Simulation summary

Calculations on the reaction MoO2Cl2 → MoO2Cl* + Cl* at a full inhibitor layer of trimethoxy(propyl)silane (bound by Si(nPr)(OMe)3 → SiC5H13O2* + CH2O* + ½ H2; 2.0 per nm²), less one molecule per cell, on Mo(110) (clean surface) (A = 1.54 nm² per cell) with rev-vdW-DF2//r²SCAN+rVV10 (remark: not checked against measurements; an unconfirmed saddle) yield a transition-state energy (relative to the separated reactants) of -4.65 eV and an activation barrier (from the adsorbed state) of 0.23 eV.